Simulation summary

Calculations on the (001) surface of B20 NiSi (space group P213) (8.9 Å film) with PW91 yield a surface energy γ of 0.95 J m⁻².

With GGA-PBE, we obtain for SnSiGeC (space group Imm2) a formation energy of 0.39 eV/atom.

With DFT-LDA, we obtain for a Pb_Ga center in monoclinic K₂NaGaAs₂ (space group C2/c, monoclinic) (1/4 substitution) (remark: doubtful: it includes the strain energy of another functional's geometry) a substitution energy of 1.19 eV.

Calculations on tetragonal HfZr₃O₈ (space group I4̄2m, tetragonal) with GGA-PBEsol yield a formation energy of -3.53 eV/atom.

Calculations on an Al_Y⁰ center (site 1 of 2) in monoclinic Y₂Sc₂AlN₅ (space group Cm, monoclinic) (supercell size: 30 atoms) with r²SCAN yield an average outward displacement of the defect's nearest neighbors of -0.101 Å and a maximum atomic displacement in the host lattice of 0.196 Å.

With DFT-LDA, we obtain for the (100) surface of GeSi2N4 (space group P21/m) (13.5 Å film) an ionization potential of 7.37 eV.

With DFT-LDA, we obtain for Ga3AsPN (space group P21) a ΔE_mix vs. Cmc21 Ga₃P₂N and Cmc21 Ga₃As₂N of 2.054 meV/atom.

With GGA-PBEsol, we obtain for a Pd_Ni⁰ center in rhombohedral PdNiSi₄ (space group R3̄m, rhombohedral) (supercell size: 24 atoms) a mean density of states in a window of roughly ±0.4 eV centred on EF of 0.312 states/eV per atom.